a monoclinic CsHgFCl2(010) slab [P21/m] (d_slab = 9.0 Å) was studied in GGA-PBEsol (remark: doubtful: the cells may differ in a second way, such as a distortion that only some of them made, so their differences needn't come from the stated change), where its surface energy equals 0.1 J/m².